Formula & Space group & Case & Method & Remark & Result \\
\hline
orthorhombic Nb8 O14 Sr1(100) surface & No. 55 & 3 O (out of 4 O) termination above O (out of 4 O), 4 Nb, SrO6, 4 Nb, 4 O and 4 O, from the bulk band edges & HSE06 & - & electron affinity (EA) 5.32 eV \\
monoclinic F4 Na2 Pd1(11-1) surface & No. 14 & F termination above F and F, from the bulk band edges & r2SCAN & - & electron affinity (EA) 4.11 eV \\
triclinic C14H28Cu2O20(010) surface & No. 2 & H (out of HO) termination above H, H (out of H2O), HO (out of H2O), O (out of HO) and H & r2SCAN+rVV10 & - & local magnetic moment of the topmost Cu atoms 0.72 μ_B \\
tetragonal As4 Be1 Ge2 Zn1 & No. 82 & neutral arsenic-site vacancy, As-rich chemical potentials & r2SCAN & - & E_f 2.39 eV \\
tetragonal In1 Pt2 Sc2(110) surface & No. 127 & a half-occupied layer of In termination above Sc & r2SCAN & - & work function φ 4.07 eV \\
triclinic ordered Ga0.5Al1.5O3 & No. 2 & nitrogen substituting for oxygen, 2i site at (0.26, 0.51, 0.0) & HSE06 & - & zero-phonon line (ZPL) for hole capture at q = -1 3.19 eV; relaxation energy for hole capture in charge state -1 1.22 eV; mean energy of the phonons coupled to hole capture by a centre of charge -1 79 meV; lower-bound Huang-Rhys factor for capture of a hole by the defect with charge -1 15.5; classical barrier for nonradiative hole capture in charge state -1 0.79 eV; PL peak position for radiative hole capture by the -1 charge state 1.96 eV \\
molybdenite (molybdenum disulfide) & No. 194 & vacancy–fluorine complex (V_Mo–F_S) & HSE06 & - & pair binding energy (positive if bound) for E_F at the VBM 1.95 eV; pair binding energy (positive if bound) for E_F at midgap 2.37 eV; pair binding energy (positive if bound) for neutral defects 2.51 eV \\
tetragonal Ga5 Mn2 Sc1(101) surface & No. 139 & a half-occupied layer of Ga termination above Ga and Mn & r2SCAN & - & work function φ 4.42 eV \\
orthorhombic B1 Cs1 Fe1 O11 P3(001) surface & No. 62 & 2 O termination above O, from the bulk band edges & r2SCAN+U & - & ionization potential 8.16 eV \\
fergusonite yttrium niobate & No. 15 & native oxygen interstitial, in the growth limit that most favours this defect & r2SCAN with HSE06 band edges & - & charge-state +2 formation energy (E_F at the VB maximum) 1.10 eV; charge-state +1 formation energy (E_F at the VB maximum) 1.67 eV; charge-state 0 formation energy (E_F at the VB maximum) 2.57 eV; charge-state -1 formation energy (E_F at the VB maximum) 5.47 eV; charge-state -2 formation energy (E_F at the VB maximum) 8.00 eV \\
monoclinic Cu1 F4 Na2(10-2) surface & No. 14 & Na termination above F, from the bulk band edges & HSE06 & - & ionization potential 7.09 eV \\
tetragonal LaBiOS2 & - & - & r2SCAN+rVV10 & - & nearest-neighbour La–O distance 2.37 angstrom; nearest-neighbour Bi–S distance 2.49 angstrom \\
tetragonal holmium orthovanadate(100) surface & No. 141 & O termination above HoVO2, from the bulk band edges & HSE06 & 4f levels left out & electron affinity (EA) 4.27 eV \\
orthorhombic In1 La3 S6(010) surface & No. 18 & a half-occupied layer of In termination above S, from the bulk band edges & HSE06 & - & ionization potential 6.61 eV \\
Ba3HfF10 & Cmcm & F vacancy, site 8f at 0 0.4 0.04 & HSE06 & - & (+1/0) charge transition level above the VBM 7.68 eV; (+1/0) charge transition level below the CBM 1.27 eV; (0/−1) charge transition level above the VBM 8.51 eV; (0/−1) charge transition level below the CBM 0.45 eV \\
orthorhombic Au1 Nb1(110) surface & No. 67 & Au1 Nb1 termination above Au1 Nb1 & r2SCAN & - & surface energy per unit area 1.77 J/m² \\
rock-salt cesium hydride(110) surface & - & a half-occupied layer of CsH termination above CsH & r2SCAN+rVV10 & - & azimuthally averaged tensile surface stress 0.1 N/m \\
monoclinic nickel metasilicate(100) surface & No. 15 & a half-occupied layer of Ni termination above 2 O & r2SCAN+U & - & average surface energy 1.28 J/m²; empty surface state depth below E_C 1.36 eV; isotropic part of the mean tensile surface stress -0.4 N/m \\
corundum-type indium sulfide & - & indium antisite on the sulfur site, in the growth limit that most favours this defect & r2SCAN with HSE06 band edges & - & charge-state +3 formation energy (E_F at the VB maximum) -2.19 eV \\
tetragonal O4 Pd1 Ti1 & No. 109 & fluorine substituting for oxygen, on the 8b lattice site at 0, 0.3, 0.5 & HSE06 & further charges may be stable & (+1/0) charge transition level above the VBM 1.55 eV; (+1/0) charge transition level below the CBM 0.61 eV \\
orthorhombic Mg1 S3 Zn2 & No. 44 & sulfur antisite on the zinc site & HSE06 & - & (+2/+1) charge transition level above the VBM 0.41 eV; (+2/+1) charge transition level below the CBM 3.28 eV; (+1/0) charge transition level above the VBM 0.70 eV; (+1/0) charge transition level below the CBM 2.99 eV; (0/−1) charge transition level above the VBM 2.00 eV; (0/−1) charge transition level below the CBM 1.69 eV \\
monoclinic titanium triselenide(001) surface & No. 11 & 2 Se termination above Ti & r2SCAN+rVV10 & - & perpendicular relaxation of the outermost selenium atoms away from the slab's central plane 0.01 angstrom \\
alpha-silicon nitride & - & carbon substituting for nitrogen, at (0, 0, 0.29), Wyckoff 2a & r2SCAN with HSE06 band edges & - & unpaired electron number in the q = +1 state 0.00; unpaired electron number in the q = 0 state 1; unpaired electron number in the q = -1 state 0.00 \\
beta-gallium oxide & - & titanium–nitrogen complex (Ti_Ga–N_O) & HSE06 & - & pair binding energy (positive if bound) for E_F at midgap 0.17 eV; pair binding energy (positive if bound) for E_F at the CBM -0.11 eV; pair binding energy (positive if bound) for neutral defects 1.60 eV \\
orthorhombic Ca2 Ge1 Pd2(111) surface & No. 43 & a half-occupied layer of CaPd termination above Ca & r2SCAN & - & work function φ 2.64 eV \\
tetragonal Eu1 K1 Na1 Nb1 O5(001) surface & No. 129 & a half-occupied layer of K termination above O & r2SCAN & - & surface energy per unit area 0.64 J/m² \\
AgAlO2 & Pna21 & (110) surface, ending in AlO over O, from the bulk band edges & r2SCAN & - & electron affinity (EA) 5.38 eV \\
tetragonal hafnium oxide & No. 137 & carbon substituting for oxygen & r2SCAN with HSE06 band edges & further charges may be stable & FWHM at 300 K of the luminescence from hole capture by a centre of charge +3 0.84 eV \\
triclinic sodium dipotassium citrate & No. 2 & hole self-trapping & r2SCAN+rVV10 & - & polaron stabilization energy 1.06 eV; energy level above the valence band maximum 2.95 eV; lattice distortion energy 1.89 eV \\
tetragonal Ag2 Ba2 Co1 O2 Se2(103) surface & No. 139 & a half-occupied layer of OSe2 termination above BaAg & r2SCAN & - & occupied surface-state level above the bulk VBM 0.55 eV; azimuthally averaged tensile surface stress -0.9 N/m \\
cubic Ru3 Sn7(110) surface & No. 229 & Ru termination above Sn & r2SCAN & - & work function φ 4.34 eV \\
rhombohedral indium gallium zinc oxide & No. 160 & - & r2SCAN with HSE06 band edges & - & p-type Fermi-level pinning energy relative to the valence band maximum 2.03 eV; n-type doping limit below the CBM -0.40 eV \\